* Q³ α-cristobalite SiO$_{2}$(101) surface (4.9 SiOH nm⁻²), band of the O-H stretch of weakly hydrogen-bonded OH bonded to Si (one mode per cell) at the reacting site after the step O-HfCl3* + glycol → O-HfCl2(OCH2CH2OH)* + HCl (earlier: HfCl4 binds at O-H and loses Cl as HCl), cell covering 1.6 square nanometres: rev-vdW-DF2 (remark: such values missed their lab check in r2SCAN+rVV10; the product may have lower forms) harm. freq. 3607 cm^-1